crystal & symmetry & system & method & calculated VBM–CBM gap [eV] \\
\hline
(100)-oriented AlAsInSb surface & Pmn2$_{1}$ & slab thickness = 6.5 Å & HSE12 & 1.63 \\
Cl$_{2}$HNa$_{3}$ & P-3m1 & - & TASK & 7.09 \\
CSn$_{7}$ & P-43m & - & r²SCAN-L & 0.00 \\
NbNiZr$_{7}$ & Fmm2 & - & r²SCAN & 0.00 \\
AgCaLaTe$_{3}$ & P2$_{1}$/m & - & r²SCANh & 1.50 \\
AlCu$_{4}$ & P2$_{1}$/m & - & LDA & 0.00 \\
Cu$_{2}$NiSb$_{4}$ & C2/m & - & SOGGA11 & 0.00 \\
La2Pd3PtAgGa3 & Cm & - & mBEEF & 0.00 \\